Calculated properties

When P substituting for Se (next to 3 Ti) in TiSn2S2Se4 (space group P-3m1) (1 in 16) is calculated with r2SCAN+D3(BJ) (remark: doubtful: the moment doesn't fit the electron count, so bands are partly filled on this k-mesh), the total spin magnetic moment of the cell is 0.556 μ_B and the max. atomic spin moment ms is 0.091 μ_B. We ran r2SCAN meta-GGA on a neutral Zr antisite on the Ru site (Zr(Ru)) in Ru2 Sn1 Zr1 (space group P4/mmm) (32-atom cell) (remark: doubtful: the moment doesn't fit the electron count, so bands are partly filled on this k-mesh) and found that its total spin magnetic moment of the cell is 1.04 μ_B and its max. atomic spin moment ms is 0.505 μ_B. When Ag at the Sn position (Ag(Sn)) (site 1 of 2) in ordered Ba₀.₅Sr₀.₅SnSe₂ (space group P2/m) (1 in 8) is calculated with DD-r2SCANH (remark: doubtful), the total spin magnetic moment of the cell is 0.000 μ_B and the max. atomic spin moment ms is 0.001 μ_B. When a neutral Ir antisite on the Sc site (Ir(Sc)) in Ir1 O12 Sc6 (space group R3̄) (38-atom cell) is calculated with DFT (PBEsol), the total spin magnetic moment of the cell is 6 μ_B and the max. atomic spin moment ms is 0.995 μ_B. When Fe at the vanadium position (Fe(V)) in N6 Nb4 Ta1 V1 (space group R3) (1 in 4) is calculated with HSEsol, the total spin magnetic moment of the cell is 2.641 μ_B and the max. atomic spin moment ms is 3.379 μ_B. We ran optB88-vdW+U on N at the O position (N(O)) (4-fold site) in Ca2 Mo1 O6 Sc1 (space group C2/m) (16.7% N) and found that its total spin magnetic moment of the cell is 0.000 μ_B and its max. atomic spin moment ms is 0.000 μ_B. When a neutral Te vacancy (V(Te)) (site 3 of 5) in Pt4 Se5 Te5 Ti1 (space group P3m1) (45-atom cell) is calculated with HISS (remark: doubtful), the total spin magnetic moment of the cell is 0.477 μ_B. We ran AM05 on Ti at the Bi position (Ti(Bi)) in eulytine (Bi₄Si₃O₁₂) (1 in 8) and found that its total spin magnetic moment of the cell is 0.998 μ_B and its max. atomic spin moment ms is 0.817 μ_B. We ran DFT (PBEsol) on Rh at the Ru position (Rh(Ru)) in Al1 Cu1 Ru1 (space group F4̄3m) (1 in 8) (remark: doubtful: the moment doesn't fit the electron count, so bands are partly filled on this k-mesh) and found that its total spin magnetic moment of the cell is 0.777 μ_B and its max. atomic spin moment ms is 0.087 μ_B. We ran PBEsol+U on Cu at the Zn position (Cu(Zn)) in O3 Si1 Zn1 (space group Ibam) (1 in 8) and found that its total spin magnetic moment of the cell is 1 μ_B and its max. atomic spin moment ms is 0.745 μ_B. We ran MS1 on a neutral Se antisite on the Na site (Se(Na)) in Al1 Na1 Se2 (space group C2/m) (48-atom cell) and found that its total spin magnetic moment of the cell is 1 μ_B and its max. atomic spin moment ms is 0.380 μ_B. When a neutral interstitial Cu atom (Cuᵢ) in K4 O5 Rh1 (space group I4) (30-atom cell) is calculated with DFT (PBEsol), the total spin magnetic moment of the cell is 8 μ_B and the max. atomic spin moment ms is 1.134 μ_B. When a neutral Fe vacancy (V(Fe)) in Fe1 Rb1 Se2 (space group C2/c) (32-atom cell) is calculated with r2SCAN meta-GGA, the total spin magnetic moment of the cell is 2 μ_B and the max. atomic spin moment ms is 3.435 μ_B. When In substituting for Sn in KSnH (space group P-1) (1 in 12) is calculated with DFT-LDA (remark: doubtful), the total spin magnetic moment of the cell is 0.001 μ_B and the max. atomic spin moment ms is 0.000 μ_B. We ran DFT (PBEsol) on Mo at the Mg position (Mo(Mg)) in Mg1 O3 V1 (space group Cmcm) (25% Mo) (remark: doubtful: the cell isn't fully relaxed) and found that its total spin magnetic moment of the cell is 6.297 μ_B and its max. atomic spin moment ms is 1.735 μ_B. We ran HSE06 hybrid DFT on Se substituting for Bi in BaMn2Bi2 (space group I4/mmm) (1 in 10) (remark: not the ground state) and found that its total spin magnetic moment of the cell is 48.38 μ_B and its max. atomic spin moment ms is 4.478 μ_B. We ran DFT (PBEsol) on Rh at the Si position (Rh(Si)) (site 2 of 2) in 4H-SiC (space group P6₃mc) (1 in 16) (remark: doubtful) and found that its total spin magnetic moment of the cell is 0.250 μ_B and its max. atomic spin moment ms is 0.084 μ_B. When Br substituting for O (site 1 of 4) in TaVO5 (space group Pnma) (1 in 20) is calculated with LDA+U, the total spin magnetic moment of the cell is 1 μ_B and the max. atomic spin moment ms is 0.779 μ_B. We ran r2SCAN meta-GGA on a neutral Cr vacancy (V(Cr)) in inverse trirutile Cr₂WO₆ (space group P4₂/mnm) (36-atom cell) (remark: not the ground state) and found that its total spin magnetic moment of the cell is 18 μ_B and its max. atomic spin moment ms is 2.453 μ_B. When Cl substituting for C in rhombohedral graphite (C) (space group R-3m) (1 in 50) is calculated with HSE06 hybrid DFT (remark: doubtful), the total spin magnetic moment of the cell is 1 μ_B. We ran vdW-DF2 on a neutral Se-on-Ga antisite (site 1 of 4) in Ga4TeSe3 (space group P21/m) (32-atom cell) and found that its total spin magnetic moment of the cell is 0.997 μ_B and its max. atomic spin moment ms is 0.308 μ_B. We ran r2SCAN+D3(BJ) on a neutral N vacancy (V(N)) (site 6 of 8) in ordered In₀.₂₅Ga₀.₁₂₅Al₀.₆₂₅N (space group Cm) (32-atom cell) and found that its total spin magnetic moment of the cell is 0.989 μ_B and its max. atomic spin moment ms is 0.068 μ_B. When a neutral Ga vacancy (V(Ga)) (site 2 of 3) in Al3 Ga3 N5 P1 (space group Pm) (24-atom cell) is calculated with r2SCAN+rVV10, the total spin magnetic moment of the cell is 1 μ_B and the max. atomic spin moment ms is 0.518 μ_B. When Zn at the Al position (Zn(Al)) (site 1 of 2) in Al1 Rb1 S2 (space group C2) (25% Zn) is calculated with AM05, the total spin magnetic moment of the cell is 0.990 μ_B and the max. atomic spin moment ms is 0.097 μ_B. We ran DFT-LDA on Au at the Mg position (Au(Mg)) in H6 Ir1 Mg1 Na1 (space group F4̄3m) (1 in 4) (remark: doubtful: the smearing may have much effect on the result) and found that its total spin magnetic moment of the cell is 0.002 μ_B and its max. atomic spin moment ms is 0.001 μ_B. When a neutral F vacancy (next to 1 La and 1 Mn) in LaMnF5 (space group C2/c) (28-atom cell) is calculated with DFT (PBEsol) (remark: not the ground state; doubtful: the run may have ended in a false, metastable or unconverged electronic or spin state), the total spin magnetic moment of the cell is 19 μ_B. When Hf substituting for Sr in rock-salt SrO (space group Fm-3m) (1 in 16) is calculated with r2SCAN meta-GGA (remark: doubtful), the total spin magnetic moment of the cell is 0.430 μ_B and the max. atomic spin moment ms is 0.020 μ_B. When a neutral P vacancy (V(P)) in Li2 Na2 P2 Sr1 (space group R3̄m) (49-atom cell) is calculated with DD-r2SCANH (remark: doubtful), the total spin magnetic moment of the cell is 1 μ_B. We ran HSE06 hybrid DFT on a neutral Ag vacancy in Ca2AgZn2P3 (space group P63/mmc) (48-atom cell) (remark: doubtful) and found that its total spin magnetic moment of the cell is 0.000 μ_B and its max. atomic spin moment ms is 0.064 μ_B. We ran r2SCAN meta-GGA on Fe at the Sn position (Fe(Sn)) in ordered SnSi₁.₅Ge₁.₅C (space group C2) (1 in 6) and found that its total spin magnetic moment of the cell is 2.013 μ_B and its max. atomic spin moment ms is 2.486 μ_B. We ran DFT-LDA on Pt at the Ge position (Pt(Ge)) in Ge1 Sb2 Te4 (space group R3m) (1 in 4) (remark: doubtful) and found that its total spin magnetic moment of the cell is 0.437 μ_B and its max. atomic spin moment ms is 0.069 μ_B. When Ru at the Si position (Ru(Si)) in epsilon-FeSi (1 in 16) is calculated with AM05 (remark: doubtful: the moment doesn't fit the electron count, so bands are partly filled on this k-mesh), the total spin magnetic moment of the cell is 13.55 μ_B and the max. atomic spin moment ms is 1.669 μ_B.